Calculated properties

When the band of the symmetric C-H stretch of CH2 bonded to two C (mixed with the symmetric C-H stretch of CH2 bonded to C and Si; one mode per cell) at the reacting site after the step O-H* + Si(nPr)Cl3 → O-Si(nPr)Cl2* + HCl on amorphous SiO2 with 4.1 OH per nm² (1.5 nm² cell) is calculated with r2SCAN+rVV10 (remark: not checked against measurements; one small patch, and a learned potential made the glass; the product may have lower forms), the infrared intensity (per cell, field normal to the surface) is 0.4 km/mol.
We ran LAK with a full core hole on r2SCAN geometries on an O atom (neighbours In at 2.07 Å (which has 5 O), In at 2.10 Å (5 O), In at 2.24 Å (6 O), In at 2.33 Å (6 O)) in amorphous phase of In-Ga-Zn-O with 3:1:1 cation stoichiometry (pristine structure from quench run 1, 1 eV line broadening, absolute energy scale set by the measured peak of ZnO) (remark: not checked against measurements; a learned potential made the glass) and found that its peak cross-section of the O K-edge absorption (1st of 2 peaks) is 1.07 Mb and its peak cross-section of the O K-edge absorption (2nd of 2 peaks) is 0.61 Mb.
When substitutional Al neighboring substitutional In in diamond cubic Si (Fd-3m, No. 227) (charge -1, spin 1/2, about C3v symmetry, nucleus: Si with 4 Si at 2.34 to 2.36 Å, 6.17 Å from the atom with the most spin, mean of 3 alike) is calculated with PBEsol on HSE06 geometries, the net spin on the atom (in its Voronoi cell) is 0.027 electrons.
We ran RPBE on RuAl (Pm-3m) (in shear on (110) along [1-10], other stresses relaxed) (remark: the same calculation in r2SCAN missed its lab check) and found that its ideal shear strength (first peak of the true stress) is 16.2 GPa.
We ran B2GP-PLYP-D3(BJ)//ωB97X-D3(BJ) on the gas-phase ion-pair formation e⁻ + Ge(OH)(acac) → Ge(acac)⁺ + OH⁻ + e⁻ (acac: acetylacetonato) (remark: not checked against measurements) and found that its thermochemical threshold energy at 0 K is 8.09 eV.
We ran DFT (LDA) on 2D SnS (monolayer, SnS prototype) (ε_xx = ε_yy = +1%, geometry optimized from a polar structure) (remark: not checked against measurements) and found that its lattice constant along the armchair axis is 4.068 Å, its lattice constant along the zigzag axis is 4.041 Å, its thickness between its outer atomic planes is 2.82 Å, its polar displacement of the metals along the armchair axis is 0.165 Å, its in-plane 2D polarization is 156 pC/m and its effective charge of a metal atom over its polar displacement is 4.8 e.
When one Sr atom on free-standing monolayer 1H-WS2 with one S vacancy in the upper face is calculated with r2SCAN+rVV10 (remark: this method missed its lab check), the binding energy (at its deepest site, against the free atom, positive if bound) is 3.79 eV, the energy relative to the free atom (at the transition state for passing through) is 6.56 eV, the energy relative to bulk Sr (at its deepest site) is -1.82 eV, the energy relative to bulk Sr (at the transition state for passing through) is 8.54 eV, the energy relative to an adatom on the pristine sheet (at its deepest site) is -2.54 eV and the energy relative to an adatom on the pristine sheet (at the transition state for passing through) is 7.81 eV.
We ran PBEsol + Boltzmann transport with a constant mean free path on rock-salt LaS (Fm-3m) (r2SCAN structure) (remark: not checked against measurements; without dispersion, so weakly bound layers or chains may lie too far apart) and found that its transverse orbital magnetoresistance Δρ/ρ (averaged over three axes, with field times mean free path at 100 T nm) is 0.12 %, its transverse orbital magnetoresistance Δρ/ρ (averaged over three axes, with field times mean free path at 1000 T nm) is 3.8 %, its longitudinal orbital magnetoresistance Δρ/ρ (averaged over three axes, with field times mean free path at 100 T nm) is 0.093 % and its longitudinal orbital magnetoresistance Δρ/ρ (averaged over three axes, with field times mean free path at 1000 T nm) is 1.5 %.
When a Si dangling bond back-bonded to three N atoms near the interface of Si3N4 on the polar faces of GaN (1.0 Å into the amorphous Si3N4 from interface 2, the N face, (000-1), of GaN against Si3N4, total charge 0, reaction: Si-H + NH3 → Si-NH2 + H2) is calculated with HSE06 + transition-state theory with a kT/h prefactor (remark: one path at one site in one model; not checked against measurements), the log10 of the zero-point-corrected forward rate per second (at 125 °C) is -11.6, the log10 of the zero-point-corrected forward rate per second (at 400 °C) is -1.4, the log10 of the zero-point-corrected reverse rate per second (at 125 °C) is -2.4 and the log10 of the zero-point-corrected reverse rate per second (at 400 °C) is 4.1.
We ran DFT (r2SCAN) on the zinc blende phase of Al0.75Sc0.25N with 4.17% of the cations and 4.17% of the N atoms removed to form compensating vacancies (fully relaxed, single Al34Sc12N46 SQS) (remark: not checked against measurements) and found that its energy relative to the wurtzite phase is 114.5 meV per formula unit.
We ran DFT-PBEsol on the asymmetric 33.6° grain boundary (-2 -13 5)/(-3 -3 2) (Σ33) in CsCl-type ScAl (remark: not checked against measurements; a lower structure may exist; may depend on the cell's size) and found that its grain boundary energy is 0.7 J/m².
We ran DD-r2SCAN on interstitial Mo in monoclinic HfO2 (P21/c) (net spin 1 μB at charge +3 and 2 μB at charge +2, in a metastable form at charge +3) and found that its mass-weighted displacement ΔQ between the charge states (+3/+2) is 1.97 amu^½ Å and its largest displacement of an atom between the charge states (+3/+2) is 0.10 Å.
When an O atom (bonded to 2 In, 1 Ga and 1 Zn; 3.16 Å from the defect) at interstitial H (charge -1; as H on metal; nearest metals In at 1.7 Å, Zn at 1.9 Å, Ga at 2.3 Å, Ga at 2.9 Å and In at 3.3 Å) in amorphous phase of In-Ga-Zn-O with 1:3:2 cation stoichiometry is calculated with HSE06 on r2SCAN geometries (remark: such values missed their lab check; a learned potential made the glass; usually not the lowest form at this charge), the quadrupole coupling C_Q of ¹⁷O is 1.80 MHz.
We ran ωB97M-V/SMD//B3LYP-D4 on the aqueous reaction CH3C(O)OOH + Si(OH)2(GeH3)2 → CH3COOH + Si(OH)2(GeH3)(OGeH3) (undissociated molecules at 1 mol/L in pure water, no explicit solvent) (remark: checked against only a few measurements) and found that its Gibbs energy of reaction at 25 °C is -473.5 kJ/mol and its electronic energy of reaction is -479.8 kJ/mol.
When a lone Mo adatom on the Al-alloyed W(110) surface, with Al in 25% of top-layer sites is calculated with DFT-PBEsol (remark: the same calculation in r2SCAN+rVV10 missed its lab check on metal adatoms; the added element's arrangement is assumed), the adsorption energy from the free atom (negative if bound) is -5.961 eV.
When the SiCl⁺ + NH2⁻ channel in the electron-impact ion-pair dissociation of gas-phase SiCl(NH2) is calculated with PBE0-D3(BJ)//ωB97X-D3(BJ) (remark: not checked against measurements), the thermochemical threshold energy at 0 K is 11.28 eV.
We ran hybrid DFT (HSE06) on an O atom (bonded to 2 Si at 1.64 to 1.67 Å with an angle of 136°; 1.0 Å into the amorphous SiO2 from the interface at the Si face (0001) of 4H-SiC) in a stack of model 4 of a 4H-SiC slab with SiO2-covered polar surfaces (remark: one small model of the interface) and found that its intrinsic-atomic-orbital (IAO) charge of O (ground state) is -0.89 e.
When a C atom (bonded to 3 H and C; one of 6 alike) of gaseous tris(acetylacetonato)rhodium (Rh(acac)3) (gas phase, single molecule) is calculated with RPBE ΔSCF on r2SCAN+rVV10 geometries (remark: its lab check passed, but lacked some of these elements), the core-level C 1s binding energy (from the vacuum level, calibrated to one measured line) is 290.27 eV and the core-level C 1s binding-energy shift (relative to C bonded to 4 H in gaseous CH4) is -0.57 eV.
When substitutional Se on the As site in c-BAs (charge state +1, free-carrier scattering neglected, defect concentration 1 × 10²⁰ cm⁻³, T = 300 K, RTA) is calculated with HSE06 (partly with r2SCAN force constants) + T-matrix and Boltzmann transport (remark: the same calculation in r2SCAN missed its lab check on dopants that give free carriers), the phonon frequency (below which 50% of the heat is carried) is 5.3 THz and the phonon mean free path (below which 50% of the heat is carried) is 610 nm.
When PbIn4Sr3 (Cmcm, No. 63) (relaxed using the r2SCAN functional, a the shortest axis and c the longest) is calculated with r2SCAN with spin–orbit coupling, the ballistic conductance per area (across the (001) plane) is 0.0607 ×10¹⁵ S/m², the ballistic conductance per area (across the (100) plane) is 0.118 ×10¹⁵ S/m², the ballistic conductance per area (across the (010) plane) is 0.0880 ×10¹⁵ S/m², the ballistic conductance per area (across the (110) plane) is 0.115 ×10¹⁵ S/m², the ballistic conductance per area (across the (101) plane) is 0.115 ×10¹⁵ S/m² and the ballistic conductance per area (across the (011) plane) is 0.0813 ×10¹⁵ S/m².
When skutterudite RhP3 (cell and coordinates from the r²SCAN meta-GGA) is calculated with hybrid DFT (HSE06) (remark: its Fermi surface is small, so slight doping could change this greatly), the mean Fermi velocity is 4.01 ×10⁵ m/s.
When a neutral Nb atom interacting with a neutral La atom in vacuum (lowest electronic state obtained, classical binary collision, repulsive part of the potential only, energy in the centre-of-mass frame) is calculated with scalar-relativistic r2SCAN (remark: not checked against measurements), the momentum-transfer cross section (at 100 eV) is 5.35 Å², the momentum-transfer cross section (at 300 eV) is 3.48 Å², the momentum-transfer cross section (at 1000 eV) is 1.93 Å² and the momentum-transfer cross section (at 3000 eV) is 1.05 Å².
We ran rev-vdW-DF2 on the CF2 adsorbate on Ru(0001) and found that its net Bader charge on the adsorbate is -0.53 e, its work function change on adsorption (one adsorbate per 1.02 nm²) is 0.22 eV and its highest harmonic wavenumber of the adsorbate is 1012 cm-1.
When a single Ni adatom at an A step (with a square microfacet) of Co(0001) is calculated with r2SCAN+rVV10 (remark: this method missed its lab check on metal adatoms), the adsorption energy at the step's foot, from the free atom (negative if bound) is -4.583 eV.
We ran DFT (r2SCAN) on interstitial N (N(i)) diffusion in ordered Hf0.5Zr0.5O2 (Pc, No. 7) (an ordered alloy, path: the lowest for long-range travel along one line, charge -3) (remark: a rival form or path lies close; not checked against measurements) and found that its lowest principal value of the saddle's elastic dipole less the ground state's orientation average (positive if it expands the crystal) is -10.2 eV, its middle principal value of the saddle's elastic dipole less the ground state's orientation average (positive if it expands the crystal) is -7.5 eV and its highest principal value of the saddle's elastic dipole less the ground state's orientation average (positive if it expands the crystal) is 5.1 eV.
We ran HISS on substitutional Ni on the Si site in 3C-SiC (μ_tot(q = +2) = 0 μB, μ_tot(q = +1) = 1 μB) (remark: such values missed their lab check) and found that its relaxation energy (charge +2, from the geometry of charge +1) is 0.29 eV, its Huang Rhys factor (charge +2, from the geometry of charge +1) is 4.7, its effective phonon energy (charge +2, along the +2/+1 configuration coordinate) is 52 meV, its relaxation energy (charge +1, from the geometry of charge +2) is 0.31 eV, its Huang Rhys factor (charge +1, from the geometry of charge +2) is 4.9 and its effective phonon energy (charge +1, along the +2/+1 configuration coordinate) is 55 meV.
When the reaction Pt(MeCp)(CH3)3* → Pt(MeCp)(CH3)2* + CH3* on Si-terminated PtSi(011) (axes b < a < c) precovered with 3.8 N(CH3)2 per nm² (slab area 1.58 × 10⁻¹⁴ cm² per cell) is calculated with RPBE//rev-vdW-DF2 (remark: it binds differently on the clean surface), the energy of the transition state less that on the clean surface, both relative to the gas is 1.22 eV.
We ran CCSD(T)//ωB97X-D3(BJ) on the reaction CHF=CF(g) → C2F2(g) + H(g) (parent molecule: 1,2-difluorovinyl radical) (remark: not checked against measurements) and found that its bond dissociation energy at 0 K is 2.69 eV.
We ran r2SCAN on HSE06 geometries on Ti on In's site next to interstitial O in bixbyite In2O3 (Ia-3) (charge 0, spin 1/2, on the In site with 6 O at a mean 2.19 Å, about C1 symmetry) (remark: this charge is never the stable one) and found that its net spin on all the In atoms is -0.01 electrons, its net spin on all the O atoms is 1.05 electrons and its net spin on all the Ti atoms is -0.04 electrons.
We ran ωB97M-V//ωB97X-D3(BJ) on gaseous Ru(O2CH)⁻ (anion of: (formato)ruthenium) and found that its ground-state spin multiplicity is 5.
We ran DFT (r2SCAN) on Cu at the coincidence boundary between Ru (0001) and 3C-SiC (111) terminated by Si (1 solute per 0.76 nm², 4:3 surface unit cell match, twist angle 30°, SiC strain 1.4% and 1.4%) (remark: not checked against measurements; an idealized interface, with no sites tried inside the SiC) and found that its segregation energy from a substitutional site in bulk Ru (negative if bound) (most stable site) is -0.73 eV.
When C2H4 adsorbed on clean cubic TaN(100) (distorted) (molecular adsorption, coverage 0.65 nm⁻²) is calculated with r2SCAN+rVV10 (remark: the thin slab distorts; the surface is metastable, as it has a lower form), the shortest bond from adsorbate C to surface Ta is 2.21 Å, the largest change in C-C bond length on adsorption is 0.230 Å and the largest change in C-H bond length on adsorption is 0.015 Å.